DFT results

PBE0-D3(BJ)//ωB97X-D3(BJ) run on gas-phase ion-pair formation e⁻ + SiI(OMe)3 → SiI(OMe)2⁻ + OCH3⁺ (rearranged) + e⁻ (remark: not checked against measurements) finished: thermochemical threshold energy at 0 K = 9.93 eV
CCSD(T)//ωB97X-D3(BJ) run on the gas-phase dissociative electron attachment e⁻ + MgCl(NMe2) → MgCl⁻ + NMe2 (remark: not checked against measurements) finished: thermochemical threshold energy at 0 K = 1.35 eV
r²SCAN-D4//ωB97X-D3(BJ) run on dissociative electron ionisation of an isolated MoO2F molecule giving neutral MoO2, F⁺ and 2 outgoing electrons (remark: not checked against measurements) finished: thermochemical threshold energy at 0 K = 23.46 eV
ωB97M-V//ωB97X-D3(BJ) run on the gas-phase dissociative electron attachment e⁻ + InEt → In⁻ + C2H5 (remark: not checked against measurements; an atom's spin-orbit lowering may be too small) finished: thermochemical threshold energy at 0 K = 1.69 eV
CCSD(T)//ωB97X-D3(BJ) run on Cl⁻ + MoF3Cl2⁺ ion-pair channel of gas-phase MoF3Cl3 under electron impact (remark: not checked against measurements; some of this molecule's thresholds have a large triples correction) finished: thermochemical threshold energy at 0 K = 7.63 eV
B2GP-PLYP-D3(BJ)//ωB97X-D3(BJ) run on gas-phase dissociative ionization e⁻ + BH(NHMe)2 → B(NHMe)2 + H⁺ + 2 e⁻ (remark: not checked against measurements) finished: thermochemical threshold energy at 0 K = 18.09 eV
ωB97M-V//ωB97X-D3(BJ) run on gas-phase dissociative electron attachment e⁻ + SnMe2(OH)2 → SnMe(OH)2⁻ + CH3 (remark: not checked against measurements) finished: thermochemical threshold energy at 0 K = 0.62 eV
r²SCAN-D4//ωB97X-D3(BJ) run on gas-phase dissociative electron attachment e⁻ + SnCl3(NMe2) → SnCl2(NMe2)⁻ + Cl (remark: not checked against measurements) finished: thermochemical threshold energy at 0 K = 0.20 eV
ωB97M-V//ωB97X-D3(BJ) run on gas-phase dissociative ionization e⁻ + SiH3(OEt) → SiH2(OEt)⁺ + H + 2 e⁻ (remark: not checked against measurements) finished: thermochemical threshold energy at 0 K = 10.72 eV
ωB97M-V//ωB97X-D3(BJ) run on F atom elimination from Mo(CF3)F5 upon gas-phase electron capture to leave the Mo(CF3)F4⁻ anion (remark: not checked against measurements) finished: thermochemical threshold energy at 0 K = -0.47 eV
PBE0-D3(BJ)//ωB97X-D3(BJ) run on Cl⁻ + NbF2Cl2⁺ ion-pair channel of gas-phase NbF2Cl3 under electron impact (remark: not checked against measurements) finished: thermochemical threshold energy at 0 K = 7.72 eV
ωB97M-V//ωB97X-D3(BJ) run on gas-phase dissociative electron attachment e⁻ + MoO2EtCl → MoO2Et⁻ (rearranged) + Cl (remark: not checked against measurements) finished: thermochemical threshold energy at 0 K = 1.49 eV
PBE0-D3(BJ)//ωB97X-D3(BJ) run on gas-phase O⁺ formation via e⁻ + GeO → Ge + O⁺ + 2e⁻ (remark: not checked against measurements; an atom's spin-orbit lowering may be too small) finished: thermochemical threshold energy at 0 K = 20.29 eV
PBE0-D3(BJ)//ωB97X-D3(BJ) run on formation of the PH3⁺/InCl3⁻ ion pair in electron collisions with free InCl3(PH3) molecules (remark: not checked against measurements) finished: thermochemical threshold energy at 0 K = 8.01 eV
ωB97M-V//ωB97X-D3(BJ) run on gas-phase dissociative ionization e⁻ + Zr(NH2)2(NMe2)2 → Zr(NH2)2(NMe2)⁺ + NMe2 + 2 e⁻ (remark: not checked against measurements) finished: thermochemical threshold energy at 0 K = 9.23 eV
PBE0-D3(BJ)//ωB97X-D3(BJ) run on gas-phase ion-pair formation e⁻ + HfCl3(StBu) → HfCl2(StBu)⁺ (rearranged) + Cl⁻ + e⁻ (remark: not checked against measurements) finished: thermochemical threshold energy at 0 K = 8.07 eV